Calculated properties

- CsLaThGeS2(01-12) surface [P3m1]: r²SCAN+rVV10 (remark: may be polar) surface energy 0.6 J/m²
- Li13InNb14O28 [P-3], (0001) surface: DFT (r2SCAN) (remark: may be polar) surface energy 0.6 J/m²
- LuInF6(11-20) surface [R-3]: DFT (r2SCAN) surface energy 0.9 J/m²
- YCu2ScS4(011) surface [P21/m]: DFT (r2SCAN) (remark: perhaps lowered by a distortion) surface energy 0.6 J/m²
- IrF3(310) surface [Im-3]: r²SCAN+rVV10 (remark: may be polar) surface energy 0.9 J/m²
- MgBe4Se5 [I-4], (310) surface: r²SCAN+rVV10 surface energy 0.8 J/m²
- NaBa2Ca2B3N6 [C2/m], (010) surface: DFT (r2SCAN) surface energy 1.0 J/m²
- NiAl2Se(0001) surface [R-3m], spin-unpolarized: DFT (r2SCAN) surface energy 0.0 J/m²
- Y3IrO6(0001) surface [R-3]: r²SCAN+rVV10 surface energy 1.5 J/m²
- Ti3O(10-12) surface [P6222]: DFT (r2SCAN) surface energy 2.1 J/m²
- Ti2TaOs2Au2(001) surface [I4/mmm]: DFT (r2SCAN) surface energy 1.4 J/m²
- SrLaAlGeO6 [P4/nmm], (100) surface: DFT (r2SCAN) surface energy 1.5 J/m²